First-principles data

At the DFT-PBE level, the (100) surface plane of orthorhombic Sr2Pt2Cd (Immm, No. 71) (6.8 Å thick film) shows a N(E) within ~0.2 eV of E_F of 0.341 states/eV per atom.